Computed values

Task: estimate the TM result for PdAu<sub>2</sub>AgIn (P3m1).
Answer: mean density of states in a window of roughly ±0.2 eV centred on E<sub>F</sub> 0.349 states/eV per atom

Q: What does r2SCAN+D3(BJ)-ATM give for CaLaIn<sub>4</sub> (Imm2) (-3% axial strain in the [100] direction)?
A: The mean density of states in a window of roughly ±0.2 eV centred on E<sub>F</sub> is 0.489 states/eV per atom, the total energy per atom referenced to zero strain is 6.030 meV atom⁻¹ and the tension-positive uniaxial stress is -2.276 GPa.

Q: What does LDA give for BaLaNi2Bi2 (P-3m1)?
A: The mean density of states in a window of roughly ±0.2 eV centred on E<sub>F</sub> is 0.783 states/eV per atom.

Task: estimate the r²SCAN result for Sc<sub>3</sub>N (R-3c).
Answer: mean density of states in a window of roughly ±0.2 eV centred on E<sub>F</sub> 1.170 states/eV per atom

Task: estimate the vdW-DF-cx result for Au<sub>3</sub>Li (P4/mmm) (lattice fixed to that of Au<sub>3</sub>Zn).
Answer: mean density of states in a window of roughly ±0.2 eV centred on E<sub>F</sub> 0.298 states/eV per atom

Q: What does PBEsol give for NbAu5 (Cmmm)?
A: The mean density of states in a window of roughly ±0.2 eV centred on E<sub>F</sub> is 0.873 states/eV per atom, the arithmetic mean of the Voigt and Reuss shear moduli is 33.62 GPa, the isotropic Young's modulus in the Voigt–Reuss–Hill (VRH) scheme is 94.93 GPa, the Poisson's ratio (Hill) is 0.412, the polycrystalline P-wave velocity is 3.588 km s⁻¹ and the shear sound speed (polycrystalline) is 1.390 km s⁻¹.

Task: estimate the PBEsol result for BaVO2 (R-3m) (remark: not the ground state).
Answer: mean density of states in a window of roughly ±0.2 eV centred on E<sub>F</sub> 1.226 states/eV per atom, average v<sub>F</sub> 1.232 10⁵ m/s, spin polarization around the Fermi energy 81.48 % and highest spin moment of any atom 1.845 Bohr magnetons

Task: estimate the BLYP result for Ca<sub>2</sub>Ga<sub>3</sub>Ge (Cm).
Answer: mean density of states in a window of roughly ±0.2 eV centred on E<sub>F</sub> 0.378 states/eV per atom

Task: estimate the PBEsol result for Na<sub>4</sub>Zn (I4/mmm) (remark: doubtful).
Answer: mean density of states in a window of roughly ±0.2 eV centred on E<sub>F</sub> 0.459 states/eV per atom

Task: estimate the SOGGA result for AlB2-type hafnium diboride (P6/mmm) (+2% axial strain in the [1-100] direction).
Answer: mean density of states in a window of roughly ±0.2 eV centred on E<sub>F</sub> 0.098 states/eV per atom, total energy per atom referenced to zero strain 6.868 meV atom⁻¹ and tension-positive uniaxial stress 11.26 GPa

Task: estimate the optB88-vdW result for TiMoSi (Fmmm) (lattice fixed to that of ZrMoSi).
Answer: mean density of states in a window of roughly ±0.2 eV centred on E<sub>F</sub> 1.024 states/eV per atom

Task: estimate the r²SCAN result for Ni2B (I4/mcm) (at 8 GPa).
Answer: mean density of states in a window of roughly ±0.2 eV centred on E<sub>F</sub> 0.564 states/eV per atom

Q: What does optB86b-vdW give for LaCu<sub>2</sub>Sn<sub>3</sub> (P6/mmm) (remark: doubtful)?
A: The mean density of states in a window of roughly ±0.2 eV centred on E<sub>F</sub> is 0.448 states/eV per atom.

Q: What does r2SCAN+SOC give for WP2 (C2/m) (-1.5% biaxial strain in the (100) plane)?
A: The mean density of states in a window of roughly ±0.2 eV centred on E<sub>F</sub> is 0.265 states/eV per atom.

Q: What does WC give for WRu<sub>2</sub>Zn (Fm-3m)?
A: The mean density of states in a window of roughly ±0.2 eV centred on E<sub>F</sub> is 0.156 states/eV per atom and the average v<sub>F</sub> is 5.142 10⁵ m/s.

Q: What does LDA give for NbV2CN2 (Amm2)?
A: The mean density of states in a window of roughly ±0.2 eV centred on E<sub>F</sub> is 0.586 states/eV per atom.

Q: What does MS-PBEl give for W<sub>3</sub>In (Pm-3n)?
A: The mean density of states in a window of roughly ±0.2 eV centred on E<sub>F</sub> is 0.428 states/eV per atom.

Q: What does vdW-DF-cx give for TiCuAl (Immm) (lattice fixed to that of TiAuAl)?
A: The mean density of states in a window of roughly ±0.2 eV centred on E<sub>F</sub> is 0.976 states/eV per atom.

Q: What does HSE06 give for In<sub>3</sub>GaP<sub>2</sub>Sb<sub>2</sub> (C2/m)?
A: The mean density of states in a window of roughly ±0.2 eV centred on E<sub>F</sub> is 0.351 states/eV per atom.

Task: estimate the r²SCAN result for Ta<sub>2</sub>Ru<sub>2</sub>NiCo<sub>3</sub> (C2/m).
Answer: mean density of states in a window of roughly ±0.2 eV centred on E<sub>F</sub> 0.849 states/eV per atom

Q: What does PBEsol give for CoIrGe<sub>2</sub>Si<sub>2</sub> (R-3m)?
A: The mean density of states in a window of roughly ±0.2 eV centred on E<sub>F</sub> is 0.381 states/eV per atom, the arithmetic mean of the Voigt and Reuss shear moduli is 36.05 GPa, the isotropic Young's modulus in the Voigt–Reuss–Hill (VRH) scheme is 100.9 GPa, the single-crystal elastic constant C11 is 199.5 GPa, the single-crystal elastic constant C12 is 128.6 GPa and the single-crystal elastic constant C13 is 158.9 GPa.

Q: What does PBEsol give for Sn<sub>2</sub>Si<sub>3</sub>C<sub>3</sub> (Pm)?
A: The mean density of states in a window of roughly ±0.2 eV centred on E<sub>F</sub> is 0.192 states/eV per atom, the arithmetic mean of the Voigt and Reuss shear moduli is 57.11 GPa, the isotropic Young's modulus in the Voigt–Reuss–Hill (VRH) scheme is 143.0 GPa, the Poisson's ratio (Hill) is 0.252, the polycrystalline P-wave velocity is 5.889 km s⁻¹ and the shear sound speed (polycrystalline) is 3.389 km s⁻¹.

Q: What does rVV10 give for D019 YMg<sub>3</sub>?
A: The mean density of states in a window of roughly ±0.2 eV centred on E<sub>F</sub> is 0.835 states/eV per atom.

Task: estimate the HSE06 result for LuYInGa (P4mm) (remark: doubtful).
Answer: mean density of states in a window of roughly ±0.2 eV centred on E<sub>F</sub> 0.362 states/eV per atom and average v<sub>F</sub> 6.371 10⁵ m/s